Computed values

BiSe2 (C2/m) / r2SCAN+rVV10 / calculated lowest direct bandgap 0.66 eV / calculated band gap with SOC 0.39 eV